DFT results

Calculations on the reaction Al(N(CH3)2)3* → Al(N(CH3)2)2* + N(CH3)2* on Al/Ni-terminated NiAl(110) precovered with 21.9 Ni per nm² (slab cell with a surface area of 1.64 nm²) with rev-vdW-DF2 (remark: the program warned about an electronic state) yield a d(Al–N) at the transition state for the bond being cleaved of 2.94 angstrom, a transition-state imaginary-mode wavenumber with immobile slab atoms, sign dropped of 100 cm⁻¹, a total net Bader charge of the adsorbed species in the TS geometry of 0.55 e and a change in forward activation energy on including zero-point energy of -0.06 eV.